First-principles data

Crystal; Case; Theory; Remark; Removal energy of the most easily removed site found, with surface species providing any ligands [eV]
amorphous Si2N2O with 1.7 NH2, 3.4 OH and 3.4 NH per nm², after adsorbing 6.8 HCl per nm²; removal of one surface atom as NH3(g), 1.18 nm² cell; rev-vdW-DF2//r²SCAN+rVV10; "not checked against measurements; a rebuilt layer, which a real surface needn't reach; an upper bound; one patch of a glass that a learned potential made; the starting surface has a lower form"; 1.60
initially bare InP(110), after adsorbing 16.3 F per nm²; removal of one surface atom as PF3(g), 1.47 nm² cell; HSE06//r²SCAN+rVV10; "not checked against measurements; a rebuilt layer, which a real surface needn't reach; an upper bound"; 0.99
α-quartz SiO2(10-10) with 7.6 vicinal silanols per nm², after adsorbing 1.5 HCl per nm²; removal of one surface atom as H2O(g), cell area 1.31 nm²; RPBE//r²SCAN+rVV10; "not checked against measurements; an upper bound"; 0.68
Ru(0001) precovered with 1/4 ML O in hcp hollow sites (2×2) after adsorption of 15.9 F atoms per nm²; removal of one surface atom as RuF2(g), cell area 1.01 nm²; RPBE//r²SCAN+rVV10; "not checked against measurements; a rebuilt layer, which a real surface needn't reach; an upper bound"; 2.57